| formula | system | method | remark | piezoelectric constant d33,f of a clamped film (along its normal) [pm/V] |
|---|---|---|---|---|
| ZrO2 (Pca2₁) | (011) film with ε_xx = ε_yy = 0% in the film plane, monodomain, index 1 for the long axis, index 3 for the polarization direction relative to fluorite | LDA | not checked against measurements | -1.97 |